| compound | space group | case | theory | remark | result |
|---|---|---|---|---|---|
| TiSi2 | Fddd | randomly placed Nb atoms on Ti sites, 11.9 per 100 lattice sites, or 36% of the Ti sites | PBEsol | - | typical distance from Nb to the nearest Nb 3.21 Å; typical distance from Nb to the nearest Ti 3.19 Å; typical distance from Nb to the nearest Si 2.57 Å; typical distance from Ti to the nearest Ti 3.19 Å; typical distance from Ti to the nearest Si 2.54 Å; typical distance from Si to the nearest Si 2.51 Å |
| NiAl (nickel monoaluminide) | Pm-3m, cubic | niobium atoms randomly occupying aluminum lattice sites, starting from ferromagnetic order, with defects on 24% of aluminum positions, or 11.8 out of 100 sites in the crystal | PBEsol | - | typical distance from Nb to the nearest Nb 2.87 Å; typical distance from Nb to the nearest Al 2.86 Å; typical distance from Nb to the nearest Ni 2.53 Å; typical distance from Al to the nearest Al 2.82 Å; typical distance from Al to the nearest Ni 2.45 Å; typical distance from Ni to the nearest Ni 2.77 Å |
| CuAl2 (copper dialuminide) | I4/mcm, tetragonal | niobium atoms randomly occupying aluminum lattice sites, c = 2.9/100 per lattice site, or 4% relative to Al sites only | PBEsol | many defects may have changed form on relaxing | typical distance from Nb to the nearest Nb 5.13 Å; typical distance from Nb to the nearest Cu 2.72 Å; typical distance from Nb to the nearest Al 2.67 Å; typical distance from Cu to the nearest Cu 2.40 Å; typical distance from Cu to the nearest Al 2.51 Å; typical distance from Al to the nearest Al 2.71 Å |